Computed values

We ran GFN1-xTB (tight binding) on WSSe (P3m1, no. 156) (biaxially strained by +0.75% in the (0001) plane) (remark: doubtful: it relaxed to a cell whose proportions differ from the given one's by over 8%) and found that its electron effective mass is 0.56 electron masses.

When chalcopyrite ZnSiP2 (I-42d) (-1.6% biaxial strain in the (001) plane) is calculated with r2SCAN, the electron effective mass is 0.32 electron masses. As measured, unstrained ZnSiP2 (I-42d) has an electron mass of 0.4 m_e (single crystal).

We ran r2SCAN on CaMnTeSO$_{8}$ (P3m1, no. 156) and found that its electron effective mass is 0.53 electron masses.

When Zn3SSeTe (Imm2) (+3% uniaxial strain along [010]) is calculated with vdW-DF, the electron effective mass is 0.12 electron masses.

When Ba2Al2O5 (P4/mmm) (at 20 GPa) is calculated with HSE06, the electron effective mass is 0.64 electron masses.

We ran r2SCAN on CdSiF$_{6}$ (R$\bar{3}$, no. 148) and found that its electron effective mass is 0.60 electron masses.

We ran rev-vdW-DF2 on CdSn3O4 (P4mm) (on the lattice of MgSn3O4) (remark: doubtful: the gap is so narrow that the bands may be inverted) and found that its electron effective mass is 0.85 electron masses.

When ZnInAsS (R3m, no. 160) is calculated with HSE06, the electron effective mass is 0.11 electron masses.

When SrCo$_{2}$Ga$_{2}$ (Fddd, no. 70) is calculated with HSE06 (remark: doubtful: the gap is so narrow that the bands may be inverted), the electron effective mass is 0.22 electron masses.

We ran r²SCAN+rVV10 on Mo2VReS8 (Imm2) (-2.4% biaxial strain in the (010) plane) and found that its electron effective mass is 0.64 electron masses.

When Cs3NaS4 (Immm) is calculated with PBEsol+D3(BJ), the electron effective mass is 0.46 electron masses.

When beta-GaS (P6$_{3}$/mmc, no. 194) (+1.5% axial strain in the [11$\bar{2}$0] direction) is calculated with rev-vdW-DF2, the electron effective mass is 0.18 electron masses.

We ran PBEsol on MgZnMo2N4 (P-3m1) (-1.2% uniaxial strain along [0001]) and found that its electron effective mass is 0.75 electron masses.

When Pb$_{2}$Mg$_{6}$Se$_{4}$Te$_{3}$S (Fmm2, no. 42) is calculated with PBEsol+D3(BJ), the electron effective mass is 0.34 electron masses.

We ran PBEsol on HfTiO$_{4}$ (P$\bar{4}$2$_{1}$m, no. 113) (biaxially strained by -0.5% in the (001) plane) (remark: doubtful) and found that its electron effective mass is 4.18 electron masses.

We ran HSE06+D3(BJ) on In$_{2}$GaSe$_{2}$S (P3m1, no. 156) and found that its electron effective mass is 0.15 electron masses.